Formula	Space group	Case	Theory	Result
trigonal AlN₂Nb (112̄0) surface	P3̄m1	thickness t = 5.8 Å	DFT (LDA)	mean nearest-neighbour (NN) spacing 1.953 Å; distance between the top and bottom atomic planes of the slab 4.610 Å; separation of the closest pair of atoms 1.882 Å
tetragonal ordered In₀.₅Al₀.₅N (110) surface	I4̄2d	thickness t = 8.4 Å	DFT-PBE	mean nearest-neighbour (NN) spacing 1.929 Å; distance between the top and bottom atomic planes of the slab 7.083 Å; separation of the closest pair of atoms 1.806 Å
monoclinic CSi (100) surface	C2/m	thickness t = 19.9 Å	DFT-r2SCAN	mean nearest-neighbour (NN) spacing 1.739 Å; distance between the top and bottom atomic planes of the slab 18.35 Å; separation of the closest pair of atoms 1.546 Å
TiSnS2Se2	P2/m	sheet, 2 layers	PBE+D3(BJ)	mean nearest-neighbour (NN) spacing 2.501 Å; distance between the outermost atomic planes 9.093 Å; average spacing between adjacent layers 5.905 Å
hexagonal CaGa₂ (101̄0) surface	P6₃/mmc	thickness t = 15.3 Å	DFT-r2SCAN	mean nearest-neighbour (NN) spacing 2.788 Å; distance between the top and bottom atomic planes of the slab 14.30 Å; separation of the closest pair of atoms 2.618 Å
orthorhombic CrO₄Pb (010) surface	Cmmm	thickness t = 10.1 Å	DFT-PBEsol	mean nearest-neighbour (NN) spacing 1.947 Å; distance between the top and bottom atomic planes of the slab 8.943 Å; separation of the closest pair of atoms 1.831 Å
α-Ga2O3	R-3c	(0001) surface, 9.0 Å film	DFT-PBEsol	mean nearest-neighbour (NN) spacing 1.880 Å; distance between the top and bottom atomic planes of the slab 6.840 Å; separation of the closest pair of atoms 1.782 Å
NiAs-type AsTi (112̄0) surface	-	thickness t = 9.0 Å	DFT-PBEsol	mean nearest-neighbour (NN) spacing 2.511 Å; distance between the top and bottom atomic planes of the slab 7.468 Å; separation of the closest pair of atoms 2.463 Å
rhombohedral As₂MgSn (112̄0) surface	R3m	thickness t = 8.6 Å	DFT-PBEsol	mean nearest-neighbour (NN) spacing 2.553 Å; distance between the top and bottom atomic planes of the slab 7.409 Å; separation of the closest pair of atoms 2.488 Å
NbAs2	C2/m	(100) surface, 4.1 Å film	DFT-PBE	mean nearest-neighbour (NN) spacing 2.586 Å; distance between the top and bottom atomic planes of the slab 3.316 Å; separation of the closest pair of atoms 2.547 Å
Tl2NiSnTe4	I-42m	(100) surface, 8.4 Å film	DFT-PBEsol	mean nearest-neighbour (NN) spacing 2.735 Å; distance between the top and bottom atomic planes of the slab 7.063 Å; separation of the closest pair of atoms 2.503 Å
tetragonal CoCuNi (110) surface	I4mm	thickness t = 5.3 Å	DFT-PBE	mean nearest-neighbour (NN) spacing 2.446 Å; distance between the top and bottom atomic planes of the slab 3.590 Å; separation of the closest pair of atoms 2.391 Å